With LDA, we obtain for tetragonal P₂W (space group I4/mmm) (at the lattice parameters of WAs₂) a D(E) averaged from about 0.2 eV below to about 0.2 eV above E_F of 0.676 states/eV per atom and a mean magnitude of the group velocity on the Fermi surface of 5.114 10⁵ m/s.
Calculations on Si2CGe (space group R3m) with r²SCAN+D3(BJ) yield a D(E) averaged from about 0.2 eV below to about 0.2 eV above E_F of 0.188 states/eV per atom.
With PBEsol, we obtain for NbW2Ge3Si3 (space group I4mm) (-2% biaxial strain in the (100) plane) a D(E) averaged from about 0.2 eV below to about 0.2 eV above E_F of 0.234 states/eV per atom and an average in-plane stress (σ_xx + σ_yy)/2 (tensile > 0) of -8.036 GPa.
With PBE, we obtain for tetragonal AuPb₄Rh (space group I422) (-1% biaxial strain parallel to (001)) a D(E) averaged from about 0.2 eV below to about 0.2 eV above E_F of 0.528 states/eV per atom, a strain energy E_s of 1.831 meV per atom and an average in-plane stress (σ_xx + σ_yy)/2 (tensile > 0) of -1.065 GPa.
Calculations on trigonal Ge₂Sn (space group P-3m1) with LDA yield a D(E) averaged from about 0.2 eV below to about 0.2 eV above E_F of 0.067 states/eV per atom.
Calculations on cubic Mo₃NSc (space group Pm-3m) (under an applied pressure of 1.5 GPa) with PBE yield a D(E) averaged from about 0.2 eV below to about 0.2 eV above E_F of 0.988 states/eV per atom.
With LDA, we obtain for trigonal ReSSe (space group P-3m1) a D(E) averaged from about 0.2 eV below to about 0.2 eV above E_F of 0.720 states/eV per atom.
With r2SCAN, we obtain for tetragonal Ge₂Hf₃ (space group P4/mbm) (+3.6% strain along [110], no Poisson relaxation) a D(E) averaged from about 0.2 eV below to about 0.2 eV above E_F of 0.608 states/eV per atom, a strain energy E_s of 17.85 meV per atom and a uniaxial stress (+ tensile, − compressive) of 8.022 GPa.
Calculations on cubic Ga₂LiPd (space group Fm-3m) (+2.4% biaxial strain parallel to (001)) with PBEsol yield a D(E) averaged from about 0.2 eV below to about 0.2 eV above E_F of 0.240 states/eV per atom, a mean magnitude of the group velocity on the Fermi surface of 10.17 10⁵ m/s, a strain energy E_s of 4.275 meV per atom and an average in-plane stress (σ_xx + σ_yy)/2 (tensile > 0) of 1.916 GPa.
Calculations on orthorhombic HfNb₂Si₄Ti (space group Pmmm) with rev-vdW-DF2 yield a D(E) averaged from about 0.2 eV below to about 0.2 eV above E_F of 0.521 states/eV per atom.
With r2SCAN, we obtain for TaNbC2 (space group P-6m2) (+3% shear strain between [11-20] and [1-100]) a D(E) averaged from about 0.2 eV below to about 0.2 eV above E_F of 0.765 states/eV per atom and a mean magnitude of the group velocity on the Fermi surface of 3.541 10⁵ m/s.
With revTPSS, we obtain for tetragonal BaHfO₆Ti₂ (space group P4/mmm) (under an applied pressure of 4 GPa) a D(E) averaged from about 0.2 eV below to about 0.2 eV above E_F of 0.453 states/eV per atom.